DFT results

BEEF-vdW predicts that cubic HfCoPdIn (F4̄3m) (remark: doubtful) has a spin polarisation near the Fermi level of -14.06 % and a largest spin moment on one atom of 0.716 μB.